Computed values

1. LaPtAuSi2, (100) film, about 11 Å thick (on the ordered crystal's own axes), with Zn for the outermost Au: HISS+SOC work function 4.2 eV
2. Sr2PdNiAs4 (Pm): hybrid DFT (HSE06) (remark: doubtful: the average over energy may be far from the value at the Fermi level itself, and can even change the other way) density of states within about 0.4 eV of the Fermi level 0.300 states/eV per atom
3. MgSO4 (I-4), substitutional selenium impurity at the sulfur site (Se_S), substituted fraction x = 1/4: DFT-PBEsol median energy of the optical transitions 11.68 eV
4. Ca4Sb2N(100) surface (I4/mmm), 11.8 Å thick layer: DFT-PBEsol surface energy 0.8 J/m2
5. Al5PAsSb3(11-20) surface (R3m), 4.2 Å thick layer: hybrid DFT (HSE06) calculated smallest direct gap 2.463 eV
6. Ir2Rh (P-3m1), (10-10) surface, 9.3 Å film: HISS density of states within about 0.2 eV of the Fermi level 0.838 states/eV per atom
7. Al2S2Se (C2/m): TASK electron effective mass 0.61 m_e
8. CaRh2GeP(100) surface (I4mm), 4.0 Å thick layer: rVV10 (remark: doubtful: it includes the strain energy of another functional's geometry) surface energy 1.4 J/m2